Calculated properties

compound & case & method & remark & result \\
\hline
borosilicate glass with four B to 15 Si (modelled as Si30B8O72) & one Ar atom, at one cell's lowest site, centred 3.02 Å from the nearest atom of the undisturbed glass, closest contact Ar to O 3.20 Å & r2SCAN+rVV10 & not checked against measurements; the glass is a bond-switching model & E_sol (vs. free gas, < 0 if bound) -0.25 eV; solution-energy zero-point correction ΔE_ZPE 0.01 eV \\
reaction TiCpCl3* → TiCpCl2* + Cl* on Si-terminated C49-TiSi2(021) (axes a < c < b) & - & harmonic transition-state theory on rev-vdW-DF2 & this method missed its lab check on barriers; the surface itself rearranges; DFT didn't follow the whole path & log10(k_rev/s⁻¹) at 300 °C, per site at unit coverages -4.3 \\
alpha-Al₂O₃ & Te dopant on an O site, charge 0, atom: O with 4 Al at 1.80 to 2.25 Å, 2.8 Å from the defect & PBEsol ΔSCF on r2SCAN geometries & such values missed their lab check & O 1s core-level shift (CLS) referenced to the ideal bulk crystal -0.73 eV \\
amorphous oxide with a metal composition of In:Ga:Zn = 3:1:1 & O atom (neighbours Zn at 1.93 Å (which has 4 O), Zn at 1.94 Å (4 O), Zn at 1.96 Å (4 O), In at 2.09 Å (5 O); 2.98 Å from the defect) at an O vacancy (charge +2; the missing O was bonded to 2 In and 2 Zn; nearest metals Zn at 2.2 Å, Zn at 2.7 Å, In at 2.9 Å, Ga at 3.1 Å and Ga at 3.1 Å), broadening = 1 eV, energy calibrated to expt. ZnO peak & r2SCAN with half a core hole & not checked against measurements; a learned potential made the glass & σ_peak (O K-edge absorption, 1st of 2 peaks) 1.18 Mb; peak absorption cross section at the oxygen K edge (2nd peak out of 2) 0.66 Mb \\